Computed values

| crystal | case | method | remark | log10 of the reaction rate per bond in 1/s from the Eyring equation at 80 °C with 1 M etchant | log10 of the reaction rate per bond in 1/s from the Eyring equation at 160 °C with 1 M etchant |
|---|---|---|---|---|---|
| the aqueous cleavage of the Zr-O bond of Zr(OH)3-OZr(OH)3 (a cluster model of ZrO2) by H2PO4⁻ | 3 further explicit waters, etchant at 1 mol/L, a path on which the metal first binds the new group | LC-ωPBE-D3(BJ)/SMD//B3LYP-D4 | this method missed its lab check; the change with temperature is unreliable; the metal has fewer neighbors than in many solids, so may react far more easily than its film; the metal may hold too few waters; ωB97M-V's barriers on metals are below measured ones; forms with a further bridge, which can be much lower, were left out | 5.0 | 6.3 |